Compound & Space group & System & experiment & Theory & Remark & Result \\
\hline
RbCeTe$_2$ & R$\bar{3}$m, No. 166 & - & - & M05-2X & - & net moment 0.25 μB/atom \\
InSbTe3 & Cm & - & - & vdW-DF2 & - & density of states within about 0.4 eV of the Fermi level 0.226 states/eV per atom \\
tetragonal Ge2Rh2U & I4/mmm & +1.6% uniaxial strain parallel to [100] & unstrained Ge2Rh2U (phase not stated): band gap = 0 eV (a metal, no gap) & HSE12s & - & calculated band gap 0.00 eV \\
V$_2$SnS$_4$Se$_2$ & P3m1, No. 156 & - & - & rMS-RPBEl & - & net moment 0.18 μB/atom \\
MnCo4Pt & P2/m & +3% uniaxial strain along [100] & - & PBEsol & - & longest distance from Co to its first shell of neighbours 2.616 Å; mean transverse strain -0.762 % \\
InAl$_4$N$_2$Sb$_3$ & R3m, No. 160 & - & - & r2SCAN & - & volume 22.1 Å³/atom \\
PbSbF$_5$ & Cc, No. 9 & - & - & OFR2 & - & calculated smallest direct gap 4.519 eV \\
Cs$_2$MoI$_6$ & P$\bar{3}$m1, No. 164 & - & - & PBEsol & - & volume 39.8 Å³/atom \\
CI$_3$F$_3$Si & C2/m, No. 12 & - & - & r²SCAN+D3(BJ) & - & mean electron mass 1.14 m_e \\
Ag$_2$Te$_2$Se & C2/m, No. 12 & ε$_{biax}$ = -4.5% in the (001) plane, all other strains zero & - & HSE06 & - & calculated band gap 0.00 eV \\
Ta$_3$MoW$_2$C$_3$ & P3m1, No. 156 & - & - & WC & doubtful: it includes the strain energy of another functional's geometry & energy of formation -0.41 eV/atom \\
In2AlAs3 & Imm2 & - & - & PBEsol & without LO-TO splitting & top optical phonon 338 cm-1 \\